Within DFT-PBEsol, hexagonal Y6FeSb2 (P-62m) is found to have a N(E) within ~0.4 eV of EF of 1.056 states/eV per atom, a DOS spin polarization near EF of 4.87 % and a maximum atom-resolved spin moment of 1.287 μB. tetragonal V2Mn3Al (P4/mmm) was studied in SOGGA (remark: doubtful), where its net magnetic moment μ equals 0.39 Bohr magnetons per atom. Within HISS, neutral Mg_Sr in cubic BaSrMgTaO6 (F-43m) (simulation box of 40 atoms) is found to have a N(E) within ~0.4 eV of EF of 0.476 states/eV per atom. orthorhombic Y2Ni2Ga (Immm) was studied in DFT (r2SCAN), where its length of lattice vector a equals 4.181 Å, its lattice parameter b equals 5.321 Å and its unit cell dimension c equals 8.251 Å. Within hybrid DFT (HSE06), hexagonal Sc3Pd2Al4 (P-6) is found to have a formation enthalpy of -0.87 eV per atom. Within DFT (r2SCAN), neutral O_i in orthorhombic YSc2O4 (Cmcm) (simulation box of 42 atoms) is found to have a largest displacement of a host atom of 0.841 Å. a (110)-oriented tetragonal CoPt2Ni surface (P4/mmm) (5.7 Å thick film) was studied in MVS, where its net magnetic moment μ equals 1.00 Bohr magnetons per atom. Within OFR2, triclinic PtAu5Sn6Sb6 (P1) (far configuration) (remark: doubtful) is found to have a N(E) within ~0.4 eV of EF of 0.495 states/eV per atom. Within EV93, the (010) surface of PbS (P21/m) (4.0 Å film) is found to have an E_vac − E_VBM of 4.29 eV. As measured, PbS (Fm-3m) has an ionisation energy of 5 eV (photoemission threshold). Within DFT (r2SCAN), Al_Mo in scheelite-type CaMoO4 (with 12.5% aluminum) is found to have a total spin moment ms of the cell of 3 μB and a maximum atom-resolved spin moment of 0.595 μB. Neutral Au_Ag in trigonal SrAu2AgZn2 (P-3m1) (36 atoms per supercell, pure elements as reference) was studied in hybrid DFT (HSE06) (remark: doubtful: it includes the strain energy of another functional's geometry), where its defect formation enthalpy ΔHf equals -0.21 eV. Within DFT (r2SCAN), MgHg4Se2S2Te (C2) is found to have a theoretical density of 6.858 g/cc, a mean NN distance of 2.603 Å, a length of lattice vector a of 6.149 Å, a lattice parameter b of 30.13 Å, a unit cell dimension c of 6.148 Å and a conventional unit cell angle β of 90.06 °.